{"compound": "La₂MgBaO₅", "space_group": "No. 71", "method": "MACE-MPA-0 (machine-learned potential)", "ΔH_f [eV per atom]": -3.20}
{"compound": "BiSbSeTe2", "space_group": "Cm", "system": "sheet, 1 layer", "method": "vdW-DF", "remark": "doubtful: it includes the strain energy of another functional's geometry", "ΔH_f [eV per atom]": -0.16}
{"compound": "Rh₂Co₆Ru", "space_group": "No. 71", "method": "PBEsol", "ΔH_f [eV per atom]": 0.12}
{"compound": "Ga₃InPd₈Sr₄", "space_group": "No. 42", "method": "PBEsol", "ΔH_f [eV per atom]": -0.67}
{"compound": "GeSb2SeTe3", "space_group": "Pm", "system": "sheet, 1 layer", "method": "MACE-MPA-0 (machine-learned potential)", "remark": "doubtful: it includes the strain energy of another functional's geometry", "ΔH_f [eV per atom]": -0.15}
{"compound": "SrBaO₂", "space_group": "No. 65", "method": "r²SCAN+D4", "ΔH_f [eV per atom]": -2.79}
{"compound": "MgZrPdAg", "space_group": "F-43m", "method": "TM", "remark": "doubtful: it includes the strain energy of another functional's geometry", "ΔH_f [eV per atom]": -0.34}
{"compound": "NaLiZnTe2", "space_group": "P3m1", "method": "MS-B86bl", "remark": "doubtful: it includes the strain energy of another functional's geometry", "ΔH_f [eV per atom]": -0.78}
{"compound": "Ga₂Au₃Pd₃Sr₂", "space_group": "No. 12", "method": "LDA", "remark": "doubtful: it includes the strain energy of another functional's geometry", "ΔH_f [eV per atom]": -0.60}
{"compound": "Sn₆B₃O₉Br₂Cl", "space_group": "No. 146", "method": "PBEsol", "ΔH_f [eV per atom]": -1.68}
{"compound": "W3Mo2S6Se4", "space_group": "Cm", "method": "rVV10", "ΔH_f [eV per atom]": -0.76}
{"compound": "MnFeNi6", "space_group": "P4/mmm", "method": "HSE06", "ΔH_f [eV per atom]": -0.27}
{"compound": "BiSc₂SbTe₆", "space_group": "No. 8", "system": "sheet, 1 layer", "method": "r²SCAN+rVV10", "remark": "doubtful: it includes the strain energy of another functional's geometry", "ΔH_f [eV per atom]": -0.75}
{"compound": "InIr₂Ca₂", "space_group": "No. 127", "method": "PET-OMAD-S (machine-learned potential)", "ΔH_f [eV per atom]": -0.34}
{"compound": "SrRuO3", "space_group": "R-3m", "method": "r²SCAN", "ΔH_f [eV per atom]": -2.00}
{"compound": "CuPtLa₃", "space_group": "No. 12", "method": "HSE06", "remark": "doubtful: it includes the strain energy of another functional's geometry", "ΔH_f [eV per atom]": -0.57}
{"compound": "HfSn2S2Te3Se", "space_group": "P1", "method": "rVV10", "ΔH_f [eV per atom]": -0.50}
{"compound": "BiIn₃Se", "space_group": "No. 11", "method": "PET-MAD-S 1.6 (machine-learned potential)", "ΔH_f [eV per atom]": -0.24}
{"compound": "mu-Ni₇Ta₆", "method": "HSE06", "remark": "doubtful: it includes the strain energy of another functional's geometry", "ΔH_f [eV per atom]": -0.16}
{"compound": "Ni3Sn2Bi", "space_group": "Cmcm", "method": "PBEsol", "ΔH_f [eV per atom]": -0.23}
{"compound": "HfZrTiTe6", "space_group": "Cm", "method": "rev-vdW-DF2", "ΔH_f [eV per atom]": -0.80}
{"compound": "FeSrO₂Cl", "space_group": "No. 12", "method": "HSE06", "remark": "not the ground state", "ΔH_f [eV per atom]": -2.29}
{"compound": "Bi₃In₂Ca₂", "space_group": "No. 12", "method": "optB88-vdW", "remark": "doubtful: it includes the strain energy of another functional's geometry", "ΔH_f [eV per atom]": -0.43}
{"compound": "Rb₂PoBr₆", "space_group": "No. 225", "method": "HSE06", "ΔH_f [eV per atom]": -1.25}